Simulation summary

RPBE//rev-vdW-DF2 run on HCOOH* → HCOO* + H* on Cu(111) finished: energy of the transition state relative to the gas-phase reactant = 0.84 eV
rev-vdW-DF2 run on reaction RuCp2* → Ru(cyclo[CCHCHCHCH])(Cp)* + H* on Al-terminated RuAl(100) precovered with 22.3 Ru per nm², periodic surface cell of 1.61 square nanometres (remark: this method missed its lab check on clean surfaces' barriers; the barrier may be far too high, as the path may not begin at the reactant's lowest pose; the program warned about an electronic state; the search may have missed a lower arrangement of the layer) finished: energy of the transition state relative to the gas-phase reactant = -4.55 eV
rev-vdW-DF2 run on reaction HCl* → Cl* + H* on Si-terminated tetragonal MoSi2(112) precovered with 3.2 CH per nm², periodic surface cell of 1.24 square nanometres (remark: this method missed its lab check on clean surfaces' barriers; any barrier to entering the layer is left out) finished: energy of the transition state relative to the gas-phase reactant = -0.26 eV
RPBE//rev-vdW-DF2 run on reaction Ni(acac)2* → Ni(acac)* + acac* on Ni/Si-terminated NiSi(111) precovered with 1.3 acac per nm², 1.54 nm² cell, acac: acetylacetonate (remark: the saddle has no imaginary mode on a rigid slab; DFT didn't follow the whole path) finished: energy of the transition state relative to the gas-phase reactant = 0.95 eV